- transition state for the gas-phase protolysis reaction RhF$_6$ + HCOOH → Rh(HCOO)F$_5$ + HF, quartet path, step 1 of 3: ωB97X-D3(BJ) unsigned imaginary frequency ν$_i$ 125 cm⁻¹, additional inter-reactant F–O bond distance 2.04 Å, Mayer bond order (MBO) of the additional F–O bond linking the reactants 0.31, sum of Hirshfeld charges on the atoms of the first reactant -0.26 e, N$_α$ − N$_β$ on the first reactant fragment 2.75
- transition structure for formation of Si(CH$_2$CH$_3$)$_4$ and Zn(C$_2$H$_5$)(CH$_3$) via gas-phase ligand exchange of Si(CH$_2$CH$_3$)$_3$(CH$_3$) with Zn(C$_2$H$_5$)$_2$, on the singlet potential energy surface: ωB97X-D3(BJ) unsigned imaginary frequency ν$_i$ 242 cm⁻¹, additional inter-reactant Si–Zn bond distance 2.48 Å, Mayer bond order (MBO) of the additional Si–Zn bond linking the reactants 0.27, sum of Hirshfeld charges on the atoms of the first reactant -0.06 e